## AlN (aluminum nitride), nearest-neighbor Si_{Al}–V_{Al} pair, overall spin moment 3 μB when the defect charge is +1, 2 μB when it is 0
DD-r2SCAN results
remark: the spin is unsure
(+/0) defect level above the top of the valence band: 1.91 eV
(+/0) defect level below the bottom of the conduction band: 4.73 eV

## clean wurtzite ZnO(10-10), surface Zn atom (bonded to 3 O, and to F of the adsorbate; 1.0 Å below the adsorbate-free surface's top heavy atom; one of 3 alike) beside reacted MoF6 (split into F5MoO (with O from the slab, on Zn) and F (on Zn)), at a coverage of 0.75/nm²
r2SCAN+rVV10 results
remark: other products may be lower
Zn-O bond length (min): 1.86 Å
distance from Zn to its farthest bonded O neighbor: 1.96 Å
bond length between surface Zn and adsorbate F: 2.04 Å

## gaseous VPhCl3, name: trichloro(phenyl)vanadium
ωB97M-V//ωB97X-D3(BJ) results
V 3d AO contribution to the ionized MO (vertical ionization): 78 %
Cl 3p AO contribution to the ionized MO (vertical ionization): 18 %
root-mean-square radius of the orbital emptied on vertical ionisation: 1.3 Å

## heavily arsenic-doped ZnO (P63mc, 6.25% of the zinc replaced, 2.6×10²¹ dopant atoms/cm³), periodic charge-neutral dopants, lattice of the undoped crystal from r2SCAN, site point group m, no spin-orbit coupling
LAK on r2SCAN geometries results
remark: not checked against measurements
calculated bandgap of the undoped material: 1.464 eV

## reaction Ru(tmm)(CO)3(g) + Al(C2H5)3(g) → RuAl(s) + 5/2 CH3CCH(g) + 5/4 C2H4(g) + 3 CO(g) + 3 H2(g), tmm: trimethylenemethane
r2SCAN+rVV10//rev-vdW-DF2 results
remark: this method missed its lab check, putting depositions too far uphill
ΔE_elec of reaction: 7.93 eV
free energy change of the reaction at 200 °C, 1 bar of each gas: 1.82 eV
free energy change of the reaction at 300 °C, 1 bar of each gas: 0.74 eV
free energy change of the reaction at 400 °C, 1 bar of each gas: -0.33 eV

## H₂O adsorbed on Ru(10-15) precovered with 1.2 chd per nm², 1.69 nm² cell, chd: 1,3-cyclohexadiene
r2SCAN+rVV10//rev-vdW-DF2 results
remark: the same calculation in rev-vdW-DF2 missed its lab check on clean surfaces
ΔE_ads (negative for stable adsorption): -0.79 eV

## Ta in Im-3m, chromium diffusing interstitially
PBEsol on r2SCAN geometries results
remark: not checked against measurements
solution energy at the highest saddle point, relative to bulk Cr: 4.07 eV

## amorphous multicomponent oxide with In, Ga and Zn cations in a mole ratio of 2:1:2, Zn atom (bonded to 4 O at 1.92 to 2.06 Å), undefected host, quenched structure no. 5
HSE06 on r2SCAN geometries results
remark: such values missed their lab check; a learned potential made the glass
zinc-67 quadrupolar coupling C_Q: -21.1 MHz

## monoclinic HfO2 in P21/c, Sc on Hf's site next to interstitial Li, charge +1, spin 1/2, about C1 symmetry, nucleus: O with 3 Hf at 2.03 to 2.18 Å, 2.79 Å from the atom with the most spin
HSE06 results
¹⁷O HFC principal value Aii (lowest in magnitude): -0.13 MHz
principal component of A(¹⁷O) with the second-largest magnitude: -0.50 MHz
¹⁷O A-tensor eigenvalue of largest magnitude: -19.3 MHz
core contribution to the ¹⁷O Fermi contact term: 5.24 MHz

## single Nb atom on suspended single-layer 1H-MoTe₂ with one V_Te in the top face
HSE06+rVV10 on r2SCAN+rVV10 geometries results
remark: the same calculation in r2SCAN+rVV10 missed its lab check; the top is a crossing of two electronic states
saddle-point energy for passing through, measured from the free-atom limit: -2.99 eV
transition-state energy for passing through the sheet, relative to an adatom on the pristine sheet: -0.68 eV

## am-Ga₂O₃, Ga atom (with a share of the trapped electrons; neighbours O at 1.95, 1.97 and 2.05 Å; nearest metal Ga at 2.46 Å; 1.43 Å from the defect) at an O vacancy (charge 0; the missing O was bonded to 3 Ga; nearest metals Ga at 1.4 Å, Ga at 1.5 Å, Ga at 2.8 Å, Ga at 3.2 Å and Ga at 3.3 Å)
r2SCAN results
remark: not checked against measurements; a learned potential made the glass; with the core hole its sign may differ
Ga 1s BE shift (initial state only) vs. mean Ga BE of the defect-free film: 0.41 eV
initial-state Ga 1s core-level shift (CLS) from the same atom's binding energy in the pristine structure: 0.13 eV

## layered hexagonal phase of ZnO with a cadmium cation fraction of 8.33%, constrained to stay flat, in-plane cell vectors of the wurtzite phase's (0001) plane scaled by -2% biaxial strain, one special quasi-random Zn₄₄Cd₄O₄₈ cell
PBEsol results
remark: not checked against measurements
unit-cell dimension a: 3.194 Å
lattice constant c: 5.481 Å

## plasma-free ALD of Co metal on Co(0001) by successive pulses of CoH(PF₃)₄, O₂ and NH₃, doses: 10 Pa for 2 s then 100 Pa for 10 s then 100 Pa for 10 s, with 5 s purges
a mean-field microkinetic model on optB88-vdW//rev-vdW-DF2 (worse than guessing on published processes) results
remark: this model missed its lab check; no growth of Co, with solid Co3O4 favoured; that may be false, as this functional puts deposition too far uphill; the precursor alone deposits more if its residues can form a compound; a gap in growth may be false, as a full layer can jam in the model
net areal density of Co atoms added per cycle at 300 °C: 0.00 atoms/nm²
net areal density of Co atoms added per cycle at 400 °C: 0.00 atoms/nm²

## sixfold-coordinated site on GaF₃(01-12), reaction Ga(OCH3)* + F* + CH3OH(g) → Ga(OCH3)2* + HF(g) at a top Ga atom (originally bonded to 6 F), lateral cell area of 2.01 nm²
r2SCAN+rVV10 results
remark: not checked against measurements; a state may be metastable
reaction energy for uptake of the ligand: -0.03 eV

## transfer of one hydrogen atom from Si₃H₈* to the surface, leaving SiH₃SiH₂SiH₂*, on Cl-modified NiSi(111) (Ni/Si-terminated, 6.9 preadsorbed Cl/nm²), simulation cell of 1.16 nm² in the surface plane
harmonic transition-state theory on r2SCAN+rVV10//rev-vdW-DF2 results
remark: the same calculation in rev-vdW-DF2 missed its lab check on clean surfaces' barriers; any barrier to entering the layer is left out
log10 of the reactive sticking coefficient at 300 °C, neglecting site blocking by the layer: -1.9

## 4H-SiC, nearest-neighbor Mg_{Si}–Ti_{Si} pair, 4H polytype, charge 0, spin 1, on the quasi-cubic site of Si and the quasi-cubic site of Si, about C1 symmetry, nucleus: Si with 4 C at 1.86 to 1.88 Å, 1.86 Å from the atom with the most spin
HSE06 results
remark: the ground state is unsure
net unpaired spin inside the atomic Voronoi polyhedron: 0.002 electrons
integrated s spin density inside the atomic PAW sphere: -0.003 electrons
atomic p spin population ρp (PAW sphere): -0.006 electrons
d-projected spin magnetization within the atom's PAW sphere: 0.009 electrons

## BAs in F-43m, Fe on B's site at the As core of the 30° Shockley partial, Burgers vector 1/6⟨112⟩, line along ⟨110⟩, glide plane (111), core structure: glide set, with its core atoms paired along the line, one defect per 13.5 Å of line
r2SCAN results
remark: this method missed its lab check in Si; the core shifts or is rebuilt, so it depends on the defects' spacing; includes the potential of a charged line, which depends on the cell
defect–dislocation binding energy at EF = EV + 0.11 eV, positive for attraction: 1.08 eV
defect–dislocation binding energy at EF = EV + 0.7 eV, positive for attraction: 1.68 eV

## reaction Si2H6* + Cl* → SiH3SiH2* + HCl* on Ru/Si-terminated CsCl-type RuSi(110) precovered with 7.2 Cl per nm², simulation cell of 0.97 nm² in the surface plane
harmonic transition-state theory on rev-vdW-DF2 results
remark: this method missed its lab check on clean surfaces' barriers; an adsorbed state may be short-lived; the surface itself rearranges; an adsorbate has partly split; the barrier may be far too high, as the path may not begin at the reactant's lowest pose; the layer rearranges into a higher form than its reference, and a lower one may exist
lg(k_rev/s⁻¹) at 300 °C, site-normalised, unit coverages: 5.1

## O_i in a-In-Ga-Zn-O (In:Ga:Zn = 2:1:1), site hosting a peroxide (O₂²⁻) unit at defect charge 0, one O lying 2.12 and 2.22 Å from two In atoms, the other 2.01 Å from Zn and 2.16 Å from In
HISS results
remark: a learned potential made the glass; not checked against measurements, and a related check on crystals missed; a single hole may be bound too weakly; one site in one model
(0/-) defect level below the bottom of the conduction band: 0.41 eV
(-/2-) defect level below the bottom of the conduction band: 1.17 eV
(0/-) defect level above the top of the valence band: 2.75 eV
(-/2-) defect level above the top of the valence band: 1.99 eV

## unfunctionalized RuO₂(110), ordered monolayer of the amine C6H7N (R-NH2 → RNH2*, R = phenyl), surface density 2.55 molecules per nm², 1 in each cell
BEEF-vdW on rev-vdW-DF2 geometries results
remark: not checked against measurements; r2SCAN+rVV10's magnetism here may be an artefact
Φ_bare: 5.78 eV

## amorphous indium-zinc oxide (1:1 In:Zn), Zn atom (bonded to 4 O; 2.58 Å from the defect) at interstitial H (charge -1; as a hydroxyl; nearest metals In at 2.6 Å, Zn at 2.6 Å, In at 2.6 Å, In at 2.9 Å and Zn at 2.9 Å)
LAK on r2SCAN geometries results
remark: such values missed their lab check; a learned potential made the glass; metals trap two of the electrons, and in HSE06 such forms are almost never as stable as charge +1; includes a lasting rearrangement of the glass
zinc-67 quadrupolar coupling C_Q: -23.7 MHz

## interstitial Ge near the interface of HfO2/SiO2 on Si0.75Ge0.25(001) strained to Si, 1.4 Å into the amorphous SiO2 from interface 4, the lower (001) face of Si0.75Ge0.25 against SiO2, bonded to 3 O at charge +2, bonded to 1 H + 1 O + 2 Si at charge 0, Fermi level at the VBM of Si0.75Ge0.25, against Ge
HSE06 results
remark: one site in one model; its depth differs with its charge; not checked against measurements
formation energy (q = +1): 2.55 eV

## TaC (tantalum carbide) in Fm-3m, Brᵢ, lowest-energy Br defect, Br replaces C by kick-out, CN = 6 C + 6 Ta, off-lattice displacement of host C
r2SCAN results
remark: rough, from a coarse k-mesh
Ω_rel: 26.0 Å^3

## hydroxylated α-Al₂O₃(0001) (15.3 bridging OH/nm²), band of the O-H stretch of hydrogen-bonded OH bonded to two Al (the higher in wavenumber of 2 such; one mode per cell) at the reacting site after the step O-H* + O-HfCl3* → (O)2HfCl2* + HCl (earlier: HfCl4 binds at O-H and loses Cl as HCl), lateral cell size 1.4 nm²
rev-vdW-DF2 results
remark: such values missed their lab check in r2SCAN+rVV10; the product may have lower forms
vibrational frequency in the harmonic approximation: 3509 cm-1